First-principles data

Cl diffusion along the Σ9 (114)[1-10] symmetric tilt grain boundary in fcc Cu was studied in PBEsol (remark: the same calculation in r2SCAN missed its lab check; may depend on the cell's width), where its activation energy difference relative to bulk diffusion, along the easiest direction equals -0.43 eV and its lowest grain-boundary diffusion activation energy relative to bulk, including the segregation energy equals -0.91 eV.